Formula, Symmetry, Case, Functional, Result
AlB2N3, P3m1, at 5 GPa, HSE06, calculated minimum direct energy gap 5.713 eV
WC-type osmium monoboride, -, -, BLYP, calculated bandgap 0.00 eV